DFT results

Within BEEF-vdW, ordered YTe₀.₅Se₀.₅ (R3m, rhombohedral) (uniaxial strain ∥ [112̄0]: +1.5%) is found to have a density of electronic states g(E) within roughly 0.2 eV on either side of the Fermi level of 0.211 states/eV per atom, an energy difference ΔE with respect to the unstrained lattice of 1.324 meV/atom and a uniaxial normal stress (compression negative) of 1.080 GPa.

Within DFT (LDA), AuAgIn₂ (Pm, monoclinic) is found to have a density of electronic states g(E) within roughly 0.2 eV on either side of the Fermi level of 0.280 states/eV per atom and a mean magnitude of the group velocity on the Fermi surface of 11.15 10⁵ m/s.

Within rev-vdW-DF2, NbZrCGe (P6̄m2, hexagonal) is found to have a density of electronic states g(E) within roughly 0.2 eV on either side of the Fermi level of 0.576 states/eV per atom.

Within DFT-PBEsol, Sc₂FeAuC (P4/mmm, tetragonal) (at 4 GPa) is found to have a density of electronic states g(E) within roughly 0.2 eV on either side of the Fermi level of 0.635 states/eV per atom.